{"compound": "Ti3In2 (0001) surface", "space_group": "No. 166", "system": "4.9 Å thick", "method": "PBEsol", "average nearest-neighbor distance ⟨d_NN⟩ [Å]": 2.715, "slab thickness d between the centres of the outermost atoms [Å]": 3.743, "shortest nearest-neighbor distance [Å]": 2.692}
{"compound": "Sc6AlN7", "space_group": "No. 71", "method": "PBEsol", "G_Hill [GPa]": 162.8, "polycrystalline Young's modulus (Hill) [GPa]": 390.5, "polycrystalline Poisson's ratio ν (Hill average)": 0.199}
{"compound": "AgGeSeS2", "space_group": "C2/m", "method": "rVV10", "remark": "without LO-TO splitting", "highest Γ-point phonon frequency [cm⁻¹]": 369}
{"compound": "YAlSi2", "space_group": "P-3m1", "system": "(10-11) surface, 16.9 Å film", "method": "r2SCAN", "vacuum work function [eV]": 4.3}
{"compound": "WRuNi2", "space_group": "P4/mmm", "system": "neutral H interstitial, 32-atom cell, from the pure elements", "method": "PET-OMat-S (machine-learned potential)", "ΔE_f [eV]": 0.1}
{"compound": "WSnS2Se2", "space_group": "No. 187", "system": "Pb-on-Sn substitution (Pb_{Sn}), 1 out of 4", "method": "BEEF-vdW", "D(E) averaged from about 0.4 eV below to about 0.4 eV above E_F [states/eV per atom]": 0.362}
{"compound": "La2FeSnO6 (11-20) surface", "space_group": "No. 148", "system": "11.6 Å thick", "method": "r2SCAN+rVV10", "remark": "not the ground state; doubtful: it includes the strain energy of another functional's geometry", "surface energy per unit area [J m-2]": 0.9}
{"compound": "ZrNi2Si2", "space_group": "I4/mmm", "system": "Ir substituting for Si, 1 in 10", "method": "r2SCAN", "cell parameter a [Å]": 3.744, "unit-cell edge length c [Å]": 9.830, "average distance from the dopant site to its 5 nearest neighbors [Å]": 2.433, "relative change in volume per atom [%]": 1.623}
{"compound": "IrGe2", "space_group": "No. 225", "method": "HSE06", "remark": "doubtful: it includes the strain energy of another functional's geometry", "enthalpy of formation [eV/atom]": -0.3}
{"compound": "La2Y2SnGeO", "space_group": "No. 63", "method": "PBEsol", "average volume per atom [Å3/atom]": 25}
{"compound": "VCoNi2Si5 (100) surface", "space_group": "No. 44", "system": "3.8 Å thick", "method": "vdW-DF3-opt2", "remark": "doubtful: it includes the strain energy of another functional's geometry", "surface energy per unit area [J m-2]": 1.9}
{"compound": "ordered IrIn0.2Ga0.8 (110) surface", "space_group": "No. 123", "system": "6.3 Å thick", "method": "vdW-DF2", "D(E) averaged from about 0.2 eV below to about 0.2 eV above E_F [states/eV per atom]": 0.579}
{"compound": "orthorhombic YInO3", "method": "LDA", "remark": "doubtful: it includes the strain energy of another functional's geometry", "enthalpy of formation [eV/atom]": -2.8}
{"compound": "WPt6Zn", "space_group": "No. 123", "system": "neutral Zn monovacancy (V_{Zn}), 32-site supercell, all Δμ = 0 relative to the elemental phases", "method": "vdW-DF2", "ΔE_f [eV]": 1.2}
{"compound": "Ta8Pb", "space_group": "No. 139", "method": "HSE06", "remark": "doubtful: the cell's symmetry or starting geometry may have kept it from a lower structure", "enthalpy of formation [eV/atom]": 0.1}
{"compound": "Ti3GeC (110) surface", "space_group": "No. 63", "system": "9.1 Å thick", "method": "LDA", "D(E) averaged from about 0.2 eV below to about 0.2 eV above E_F [states/eV per atom]": 0.855}
{"compound": "Pt5Ge2", "space_group": "No. 15", "method": "r2SCAN", "enthalpy of formation [eV/atom]": -0.4}
{"compound": "In5Ga2P5As2", "space_group": "No. 44", "system": "Si-on-As substitution (Si_{As}) (next to 4 In), 1 out of 4", "method": "PBEsol+D3(BJ)", "remark": "doubtful: it includes the strain energy of another functional's geometry", "substitutional energy [eV]": 1.4}
{"compound": "Rh8Ni", "space_group": "No. 139", "method": "r2SCAN+SOC", "D(E) averaged from about 0.2 eV below to about 0.2 eV above E_F [states/eV per atom]": 1.507}
{"compound": "Ti3Zr2C2N3", "space_group": "No. 12", "method": "PBEsol", "D(E) averaged from about 0.2 eV below to about 0.2 eV above E_F [states/eV per atom]": 0.325}
{"compound": "MnRh2Ga (110) surface", "space_group": "No. 225", "system": "4.2 Å thick", "method": "LDA", "calculated bandgap [eV]": 0.0}
{"compound": "CaPtGa (11-20) surface", "space_group": "No. 187", "system": "8.6 Å thick", "method": "HSE06", "vacuum work function [eV]": 3.7}
{"compound": "ZrRhAs", "space_group": "No. 62", "method": "v2-sregTM", "remark": "doubtful: the average over energy may be far from the value at the Fermi level itself, and can even change the other way", "D(E) averaged from about 0.4 eV below to about 0.4 eV above E_F [states/eV per atom]": 0.299}
{"compound": "AgAlS2", "space_group": "No. 33", "measured": "AgAlS2 (chalcopyrite, I-42d): band gap 3.13 eV", "method": "HSE06", "calculated direct gap E_g,dir [eV]": 3.314}